formula	symmetry	theory	remark	energy relative to the composition-weighted average of HfSnSe4 and HfTiSe4 in their P-3m1 forms [meV per atom]
Hf2Se8SnTi	C2/m, no. 12	r²SCAN	doubtful: it includes the strain energy of another functional's geometry	24.33